Within r2SCAN+rVV10, rhombohedral NiCo3O8 in R-3m, no. 166 is found to have a volume per atom of 9.7 A^3/atom. Within hybrid DFT (HSE06), tetragonal Sn4AuIr (101) in P4/mmm, no. 123 (thickness t = 11.3 Å) is found to have an average DOS within approximately ±0.2 eV of the Fermi level of 0.329 states/eV per atom. Within DFT-PBEsol, La substituting for Np in NpAl3 in Pm-3m (1 in 8) is found to have a unit cell dimension a of 4.231 Å, a mean distance between the dopant and its 12 nearest neighbours of 3.056 Å and a ΔV/V (per-atom volumes) of 1.842 %. A P dopant on a N site (P_N) (site 4 of 5) in triclinic Hf8CN5 in P1, no. 1 (substitution level 1/10) was studied in DFT (r2SCAN), where its unit cell dimension a equals 4.595 Å, its b lattice parameter equals 5.642 Å, its cell parameter along the c axis equals 8.603 Å, its mean distance between the dopant and its 6 nearest neighbours equals 2.447 Å and its ΔV/V (per-atom volumes) equals 3.827 %. Within hybrid DFT (HSE06), a Li dopant on a Sn site (Li_Sn) in orthorhombic cadmium stannate (substitution level 1/4) is found to have a calculated largest eigenvalue gap in the neighborhood of the Fermi level of 0.812 eV, a calculated occupied-unoccupied gap of 0.000 eV, a net spin magnetic moment per cell of 3 μ_B and a maximum atom-resolved spin moment of 0.541 μ_B. V substituting for Ti (site 2 of 5) in HfTi5N4O6 in Cm (1 in 15) was studied in r2SCAN+rVV10, where its net spin magnetic moment per cell equals 1 μ_B and its maximum atom-resolved spin moment equals 0.712 μ_B. Within hybrid DFT (HSE06), Cd substituting for Mg (site 2 of 5) in Mg15Mn in P-6m2 (1 in 30) is found to have an average DOS within approximately ±0.4 eV of the Fermi level of 0.343 states/eV per atom, a spin polarization P close to the Fermi level of -5.87 %, a net spin magnetic moment per cell of 8.85 μ_B and a maximum atom-resolved spin moment of 4.662 μ_B. A Pb dopant on a Ge site (Pb_Ge) (site 2 of 2) in tetragonal Rh2CaSrGe2 in P4mm, no. 99 (dopant: Pb, 25%) was studied in DFT-PBEsol, where its average DOS within approximately ±0.4 eV of the Fermi level equals 0.604 states/eV per atom. Within HISS, a (10-10)-oriented slab of AlCrTaC (approximately 8 Å thick, indexed in the ordered unit cell, with Zr on the outermost Al sites) (remark: doubtful) is found to have a workfunction of 4.07 eV. Within SevenNet-0 (machine-learned potential), Sc6IrCo5 in Cmmm is found to have a lowest optical phonon frequency at Γ (imaginary shown as negative) of 54.05 cm⁻¹. A Cd dopant on a Ru site (Cd_Ru) in CsCl-type ruthenium aluminide (substitution level 1/16) was studied in r2SCAN+rVV10, where its average DOS within approximately ±0.4 eV of the Fermi level equals 0.637 states/eV per atom. A Sb dopant on a Mg site (Sb_Mg) in cubic rubidium magnesium chloride in Pm-3m, no. 221 (substitution level 1/7) was studied in PBEsol+D3 (remark: doubtful: it includes the strain energy of another functional's geometry), where its substitutional energy equals 5.74 eV.